With PET-OMat-S (machine-learned potential), we obtain for tetragonal Hf2ZrSi2N5 (space group No. 139) a lowest ω_opt(Γ) (< 0 if imaginary) of -427.9 cm^-1.

Calculations on trigonal Mo2S3Se (space group No. 156) (+2.4% shear strain between [11-20] and [0001]) with GFN1-xTB (tight binding) (remark: doubtful: it relaxed to a cell whose proportions differ from the given one's by over 8%) yield a lowest ω_opt(Γ) (< 0 if imaginary) of 19.50 cm^-1.

With PET-OMAD-S (machine-learned potential), we obtain for orthorhombic HfGeSiN4 (space group No. 24) a lowest ω_opt(Γ) (< 0 if imaginary) of -25.81 cm^-1.

Calculations on ZnGeN2 (space group P-6m2) with LDA yield a lowest ω_opt(Γ) (< 0 if imaginary) of -220.8 cm^-1.

With GGA-PBE, we obtain for trigonal CsYMoWO8 (space group No. 156) a lowest ω_opt(Γ) (< 0 if imaginary) of 30.81 cm^-1.

Calculations on 4H-cadmium telluride (space group No. 186) with PET-MAD-S 1.6 (machine-learned potential) yield a lowest ω_opt(Γ) (< 0 if imaginary) of 18.72 cm^-1.

Calculations on tetragonal Mg-La compound Mg7La (space group No. 123) with r²SCAN yield a lowest ω_opt(Γ) (< 0 if imaginary) of 68.59 cm^-1.

Calculations on cubic Li-Ir-In compound Li2IrIn (space group No. 216) with PET-OMAD-S (machine-learned potential) yield a lowest ω_opt(Γ) (< 0 if imaginary) of 151.1 cm^-1.

With rigid-ion Morse (force field), we obtain for cubic strontium zirconate (space group No. 221) (at 20 GPa) a lowest ω_opt(Γ) (< 0 if imaginary) of 125.0 cm^-1.

Calculations on vacancy-ordered double perovskite cesium hexachlorostannate with PET-OMAD-S (machine-learned potential) yield a lowest ω_opt(Γ) (< 0 if imaginary) of 46.29 cm^-1.

Calculations on rhombohedral Pb2SeTe (space group No. 166) (-0.5% biaxial strain in the (0001) plane) with r²SCAN yield a lowest ω_opt(Γ) (< 0 if imaginary) of 25.35 cm^-1.

With GGA-PBE, we obtain for tetragonal Sn2SSe (space group No. 123) a lowest ω_opt(Γ) (< 0 if imaginary) of -97.18 cm^-1.